{"formula": "Ca2Rh3Zn", "sg": "R-3m", "case": "point defect Ca_Zn×, supercell size: 24 atoms", "xc": "r²SCAN", "mean outward NN displacement Δr around the defect [Å]": 0.091, "maximum host-atom displacement [Å]": 0.096}
{"formula": "AgCu2", "case": "slab model of the (11-20) surface, around 8 Å thick, {211} surface in the parent cubic setting, substitutional Al on the outermost Ag sites", "xc": "HISS", "calculated band gap Eg [eV]": 0.0}
{"formula": "AuC3Co3Pd2Y6", "sg": "C2/m", "xc": "r²SCAN", "volume per atom [Å³/atom]": 18}
{"formula": "pyroxene CoGe2O6Sr", "xc": "HSE06", "net magnetization [μB per atom]": 0.3}
{"formula": "Al3CuPt4Sr2", "sg": "P-4m2", "case": "point defect Ga_Al (4-fold site), 1 of 12 replaced", "xc": "HSE12", "electronic DOS in a window of about ±0.4 eV centered on the Fermi energy [states/eV per atom]": 0.356}
{"formula": "BiCu2Sc2", "sg": "P4/mbm", "case": "point defect V_Sc×, supercell size: 30 atoms", "xc": "vdW-DF-cx", "electronic DOS in a window of about ±0.4 eV centered on the Fermi energy [states/eV per atom]": 0.651}
{"formula": "La2RhSn4(010) slab", "sg": "Amm2", "case": "film thickness 11.5 Å", "xc": "vdW-DF3-opt1", "remark": "doubtful: it includes the strain energy of another functional's geometry", "surface formation energy [J m-2]": 1.2}
{"formula": "PdRhV6", "sg": "Pm-3", "case": "point defect C_i×, 32-atom host supercell, chemical potentials taken from the elemental phases", "xc": "r2SCAN+SOC", "remark": "doubtful: it includes the strain energy of another functional's geometry", "energy of formation [eV]": 1.1}
{"formula": "Ni2Pd(100) slab", "sg": "Immm", "case": "film thickness 3.9 Å", "xc": "PBEsol", "net magnetization [μB per atom]": 0.6}
{"formula": "Ca2Pt3Si4Ti", "sg": "P-4m2", "case": "point defect V_Si× (site 2 of 3), supercell size: 40 atoms", "xc": "AM05", "electronic DOS in a window of about ±0.4 eV centered on the Fermi energy [states/eV per atom]": 0.520}
{"formula": "PbCd2ZnSe4", "sg": "Cm", "xc": "HSE06", "shortest interatomic contact [Å]": 2.455}
{"formula": "CHf2Mg(11-20) slab", "sg": "R-3m", "case": "film thickness 9.8 Å", "xc": "r²SCAN", "surface formation energy [J m-2]": 2.2}